Simulation summary

Calculations on rock salt InSe with DFT-PBEsol yield an ω_log of 8.8 meV, a λL (clean limit) of 43 nm, an intrinsic coherence length ξ0 of 67 nm, a superconducting gap variation over the Fermi surface of 22 % and a λ × mean-squared phonon energy of 123 meV². With DFT-PBEsol, we obtain for YScMg2 [Fm-3m] an ω_log of 14.4 meV and a λ × mean-squared phonon energy of 118 meV². Calculations on NiAs-type PtSb [P63/mmc] with DFT-PBEsol yield an ω_log of 8.2 meV, a λL (clean limit) of 38 nm, an intrinsic coherence length ξ0 of 575 nm, a superconducting gap variation over the Fermi surface of 86 % and a λ × mean-squared phonon energy of 63 meV². Calculations on TiCuH [P4/mmm] with DFT-PBEsol yield an ω_log of 21.3 meV, a λL (clean limit) of 41 nm, an intrinsic coherence length ξ0 of 2280 nm and a λ × mean-squared phonon energy of 467 meV². With DFT-PBEsol, we obtain for WReB [Ima2] an ω_log of 19.1 meV, a λL (clean limit) of 39 nm, an intrinsic coherence length ξ0 of 83 nm, a superconducting gap variation over the Fermi surface of 36 % and a λ × mean-squared phonon energy of 492 meV². Calculations on Li3Sc3AlGe2 [P-62m] with DFT-PBEsol yield an ω_log of 19.4 meV and a λ × mean-squared phonon energy of 113 meV². Calculations on B2 TiTc with DFT-PBEsol yield an ω_log of 22.4 meV, a λL (clean limit) of 30 nm, an intrinsic coherence length ξ0 of 1190 nm and a λ × mean-squared phonon energy of 254 meV². With DFT-PBEsol, we obtain for TiNb3CuGe [C2] an ω_log of 17.4 meV, a λL (clean limit) of 79 nm, an intrinsic coherence length ξ0 of 697 nm and a λ × mean-squared phonon energy of 159 meV². Calculations on YPtP [P-6m2] with DFT-PBEsol yield an ω_log of 13.3 meV, a λL (clean limit) of 56 nm, an intrinsic coherence length ξ0 of 870 nm and a λ × mean-squared phonon energy of 160 meV². With DFT-PBEsol, we obtain for LiTi2Zn2Al [P4/mmm] an ω_log of 19.9 meV and a λ × mean-squared phonon energy of 177 meV². Calculations on LiPdGa2 [Fm-3m] with DFT-PBEsol yield an ω_log of 11.8 meV, a λL (clean limit) of 33 nm, an intrinsic coherence length ξ0 of 3169 nm, a λ × mean-squared phonon energy of 125 meV² and a thermodynamic critical magnetic field at 0 K of 2 mT. Calculations on Ti6CO2 [P-31m] with DFT-PBEsol yield an ω_log of 24.9 meV, a λL (clean limit) of 94 nm, an intrinsic coherence length ξ0 of 14 nm, a superconducting gap variation over the Fermi surface of 19 % and a λ × mean-squared phonon energy of 816 meV². Calculations on LaIn3Te4 [Pm-3m] with DFT-PBEsol yield an ω_log of 6.3 meV, a λL (clean limit) of 64 nm, an intrinsic coherence length ξ0 of 337 nm, a superconducting gap variation over the Fermi surface of 31 % and a λ × mean-squared phonon energy of 42 meV². Calculations on Nb6PbSb [Pm-3] with DFT-PBEsol yield an ω_log of 17.3 meV, a λL (clean limit) of 89 nm, an intrinsic coherence length ξ0 of 13 nm, a superconducting gap variation over the Fermi surface of 32 % and a λ × mean-squared phonon energy of 381 meV². With DFT-PBEsol, we obtain for HfSb2 [I4/mcm] an ω_log of 11.6 meV and a λ × mean-squared phonon energy of 28 meV². With DFT-PBEsol, we obtain for AcTc4Ga2 [Cmmm] an ω_log of 16.7 meV, a λL (clean limit) of 67 nm, an intrinsic coherence length ξ0 of 54 nm, a superconducting gap variation over the Fermi surface of 64 % and a λ × mean-squared phonon energy of 294 meV². Calculations on SrAlSi [P63/mmc] with DFT-PBEsol yield an ω_log of 14.7 meV, a λL (clean limit) of 61 nm, an intrinsic coherence length ξ0 of 194 nm, a superconducting gap variation over the Fermi surface of 63 % and a λ × mean-squared phonon energy of 209 meV². With DFT-PBEsol, we obtain for Na2PtH3 [Immm] an ω_log of 35.9 meV and a λ × mean-squared phonon energy of 2074 meV². With DFT-PBEsol, we obtain for Ra2CuCd [R3m] an ω_log of 5.8 meV and a λ × mean-squared phonon energy of 19 meV². With DFT-PBEsol, we obtain for AcTc2Si2 [I4/mmm] an ω_log of 14.3 meV, a λL (clean limit) of 66 nm, an intrinsic coherence length ξ0 of 94 nm, a superconducting gap variation over the Fermi surface of 74 % and a λ × mean-squared phonon energy of 271 meV². Calculations on ScMo2AlC2 [P63/mmc] with DFT-PBEsol yield an ω_log of 27.9 meV, a λL (clean limit) of 78 nm, an intrinsic coherence length ξ0 of 658 nm and a λ × mean-squared phonon energy of 721 meV². With DFT-PBEsol, we obtain for CuBe3 [I4/mmm] an ω_log of 32.6 meV, a λL (clean limit) of 29 nm, an intrinsic coherence length ξ0 of 3732 nm and a λ × mean-squared phonon energy of 756 meV². With DFT-PBEsol, we obtain for CaPd2P2 [I4/mmm] an ω_log of 15.6 meV, a λL (clean limit) of 46 nm, an intrinsic coherence length ξ0 of 1728 nm and a λ × mean-squared phonon energy of 193 meV². With DFT-PBEsol, we obtain for MoGaB [Cmcm] an ω_log of 26.4 meV and a λ × mean-squared phonon energy of 342 meV². Calculations on La3GaO [Pm-3m] with DFT-PBEsol yield an ω_log of 11.5 meV, a λL (clean limit) of 55 nm, an intrinsic coherence length ξ0 of 3524 nm, a λ × mean-squared phonon energy of 99 meV² and a depairing critical current density in the clean limit of 1 MA/cm². Calculations on CoAl2 [Fm-3m] with DFT-PBEsol yield an ω_log of 20.1 meV, a λL (clean limit) of 36 nm, an intrinsic coherence length ξ0 of 2845 nm, a λ × mean-squared phonon energy of 222 meV² and a depairing critical current density in the clean limit of 3 MA/cm². With DFT-r2SCAN, we obtain for IrAs2 [Pa-3] an ω_log of 12.6 meV, a λL (clean limit, r2SCAN) of 89 nm, a r2SCAN superconducting coherence length in the clean limit of 6 nm, a superconducting gap variation over the Fermi surface (r2SCAN) of 12 % and a twice the first moment of the Eliashberg function α²F(ω) in r2SCAN of 487 meV². With DFT-PBEsol, we obtain for Ag2Pb3Bi [Fmm2] an ω_log of 5.9 meV, a λL (clean limit) of 44 nm, an intrinsic coherence length ξ0 of 266 nm, a superconducting gap variation over the Fermi surface of 34 % and a λ × mean-squared phonon energy of 39 meV². Calculations on ThAgTl [P63mc] with DFT-PBEsol yield an ω_log of 8.4 meV and a λ × mean-squared phonon energy of 30 meV². With DFT-PBEsol, we obtain for Sr2GaAlSi2 [Pmm2] an ω_log of 8.0 meV, a λL (clean limit) of 72 nm, an intrinsic coherence length ξ0 of 61 nm, a superconducting gap variation over the Fermi surface of 41 % and a λ × mean-squared phonon energy of 186 meV². Calculations on Nb5W [P4/mmm] with DFT-PBEsol yield an ω_log of 14.1 meV, a λL (clean limit) of 35 nm, an intrinsic coherence length ξ0 of 48 nm, a superconducting gap variation over the Fermi surface of 32 % and a λ × mean-squared phonon energy of 291 meV². Calculations on Na3Ra5Pt [I4mm] with DFT-PBEsol yield an ω_log of 4.6 meV and a λ × mean-squared phonon energy of 9 meV².